Computed values

Task: estimate the r2SCAN meta-GGA result for HfNiPdPt (space group Pmmm, #47).
Answer: distance between the nearest hafnium and platinum atoms 2.76 Å and distance between the nearest nickel and palladium atoms 2.76 Å